Q: What does r2SCAN with half a core hole give for an O atom (neighbours Ga at 1.85 Å (which has 4 O), Zn at 1.94 Å (4 O), In at 2.17 Å (5 O), In at 2.31 Å (5 O)) in a-InGaZnO<sub>4</sub> at a low density of 4.75 g/cm³ (defect-free, quenched sample 4, 1 eV broadening, energy scale calibrated to ZnO's measured peak) (remark: such values missed their lab check; a learned potential made the glass)?
A: The O K-edge absorption onset at a cross section of 0.25 Mb is 532.64 eV, the E<sub>centroid</sub> (O K-edge XAS, 528–548 eV) is 539.00 eV, the X-ray absorption peak energy E<sub>p</sub> (O K edge, 1st of 2 peaks) is 534.4 eV and the absorption peak position E<sub>peak</sub> at the O K edge (peak 2 of 2) is 537.5 eV.